DFT (LDA) predicts that YPSe4 (#2) (at 1.5 GPa) has a cell volume per atom of 23.7 Å3/atom.